With r²SCAN, we obtain for Si at the Σ7 symmetric tilt GB with (321) boundary plane and [-111] rotation axis in fcc Ir (substituting for Ir 2.5 Å from the boundary plane, one solute atom per 0.83 nm²) (remark: this method missed its lab check) a segregation energy from a substitutional site in bulk Ir (negative if bound) of -0.18 eV.